Formula & Space group & System & Method & Remark & Result \\
\hline
H6InGaN2F6 & Cm & +2% biaxial strain in the (001) plane & PET-OMat-S+D3(BJ) (machine-learned potential) & - & energy relative to the unstrained structure 1.384 meV/atom; average in-plane stress (tensile positive) 1.053 GPa \\
vanadium monotelluride (VTe) & Cmcm, orthorhombic & biaxial ε$_∥$ = +1%, (001) plane & MACE-MPA-0+D3(BJ) (machine-learned potential) & - & energy relative to the unstrained structure 1.440 meV/atom; average in-plane stress (tensile positive) 1.147 GPa \\
CrPd$_3$ & I4/mmm, tetragonal & biaxial ε$_∥$ = -2.4%, (001) plane & DFT-r2SCAN & doubtful & energy relative to the unstrained structure 8.489 meV/atom; average in-plane stress (tensile positive) -4.084 GPa \\
Pb$_2$MgCdSn$_2$Se$_6$ & C2, monoclinic & biaxial ε$_∥$ = -1.5%, (010) plane & DFT-r2SCAN & - & energy relative to the unstrained structure 3.942 meV/atom; average in-plane stress (tensile positive) -1.571 GPa \\
Ti6Nb3FeRu2 & Cmmm & -1.5% uniaxial strain along [100] & MACE-MPA-0 (machine-learned potential) & - & energy relative to the unstrained structure 1.024 meV/atom; uniaxial normal stress (compression negative) -1.376 GPa \\
delafossite cuprous aluminate & R$\bar{3}$m, rhombohedral & -2% uniaxial deformation along [0001] & DFT (LDA) & - & energy relative to the unstrained structure 7.312 meV/atom; uniaxial normal stress (compression negative) -11.91 GPa \\
Ag$_2$VPO$_6$ & C2/m, monoclinic & +2% equibiaxial strain in (100), other strain components zero & PET-MAD-S 1.6 (machine-learned potential) & - & energy relative to the unstrained structure 6.503 meV/atom; average in-plane stress (tensile positive) 4.102 GPa \\
Zn2SSe & Cm & +1% uniaxial strain along [100], other dimensions held & MACE-MPA-0 (machine-learned potential) & - & energy relative to the unstrained structure 0.749 meV/atom; uniaxial normal stress (compression negative) 1.082 GPa \\